Computed values

Task: estimate the r2SCAN meta-GGA result for cubic CrGa6LaLu (F-43m).
Answer: magnetization M 0.26 Bohr magnetons per atom